Simulation summary

Q: What does r2SCAN+rVV10 give for Mg4Te3S in P-43m, cubic?
A: The density is 3.51 g/cm³, the energy relative to competing phases is 48 meV/atom and the energy of cohesion is 3.38 eV/atom.

Q: What does r2SCAN meta-GGA give for NbWB3 in Cmcm, orthorhombic?
A: The density is 10.63 g/cm³, the energy relative to competing phases is -1 meV/atom, the energy of cohesion is 7.20 eV/atom and the electronic DOS g(EF) is 0.31 per eV per atom.

Task: estimate the r2SCAN meta-GGA result for Sr2PtCu in P21/m.
Answer: density 6.65 g/cm³, energy relative to competing phases 2 meV/atom, energy of cohesion 3.83 eV/atom and electronic DOS g(EF) 0.36 per eV per atom

Q: What does r2SCAN+rVV10 give for Fe2Zn3 in I4/mmm, tetragonal?
A: The density is 8.06 g/cm³, the energy relative to competing phases is 10 meV/atom, the energy of cohesion is 2.99 eV/atom and the electronic DOS g(EF) is 0.38 per eV per atom.

Q: What does r2SCAN+rVV10 give for CsIn5S8 in C2/m?
A: The density is 4.77 g/cm³, the energy relative to competing phases is -4 meV/atom and the energy of cohesion is 3.66 eV/atom.

Q: What does r2SCAN+U give for Pr2CuFeO6 in P2_1/c, monoclinic?
A: The density is 7.05 g/cm³ and the energy relative to competing phases is -3 meV/atom.

Q: What does vdW-DF3-opt2 give for KAuCd2 in R3m?
A: The density is 6.47 g/cm³, the energy relative to competing phases is 54 meV/atom and the electronic DOS g(EF) is 0.39 per eV per atom.

Q: What does r2SCAN meta-GGA give for Ti4CO5 in C2, monoclinic?
A: The density is 4.47 g/cm³, the energy relative to competing phases is 140 meV/atom, the energy of cohesion is 6.72 eV/atom and the electronic DOS g(EF) is 0.38 per eV per atom.

Task: estimate the r2SCAN+rVV10 result for MgBeTe2 in I-42d.
Answer: density 4.37 g/cm³, energy relative to competing phases 38 meV/atom and energy of cohesion 3.38 eV/atom

Q: What does r2SCAN meta-GGA give for NaGd4S5 in R-3m?
A: The density is 6.05 g/cm³, the energy relative to competing phases is 10 meV/atom, the energy of cohesion is 5.39 eV/atom and the electronic DOS g(EF) is 0.35 per eV per atom.

Experiment gives WO3 (P21/c) a density of 7.2 g/cm³ (monoclinic).
Task: estimate the r2SCAN+U result for monoclinic WO3 in P21/c.
Answer: density 7.21 g/cm³ and energy relative to competing phases -57 meV/atom

Task: estimate the r2SCAN meta-GGA result for La3Mn4Sn4 in Immm, orthorhombic.
Answer: density 6.76 g/cm³, energy relative to competing phases -12 meV/atom, energy of cohesion 3.99 eV/atom and electronic DOS g(EF) 0.49 per eV per atom

Task: estimate the r2SCAN meta-GGA result for ScHfSn in P6_3/mmc, hexagonal.
Answer: density 8.76 g/cm³, energy relative to competing phases 115 meV/atom, energy of cohesion 5.00 eV/atom and electronic DOS g(EF) 1.03 per eV per atom

Measurements on AgInSe2 (I-42d) find a density of 5.81 g/cm³ (chalcopyrite, X-ray) and a cohesive energy of 3.122 eV per atom (mass spectrometry).
Q: What does r2SCAN meta-GGA give for chalcopyrite silver indium selenide?
A: The density is 5.63 g/cm³, the energy relative to competing phases is -34 meV/atom and the energy of cohesion is 3.12 eV/atom.

Task: estimate the r2SCAN+rVV10 result for PdTe5 in P2/m.
Answer: density 7.22 g/cm³, energy relative to competing phases 29 meV/atom, energy of cohesion 2.95 eV/atom and electronic DOS g(EF) 0.38 per eV per atom

Task: estimate the r2SCAN meta-GGA result for TiMo(PO4)3 in R3c, rhombohedral.
Answer: density 3.09 g/cm³, energy relative to competing phases 24 meV/atom and energy of cohesion 5.69 eV/atom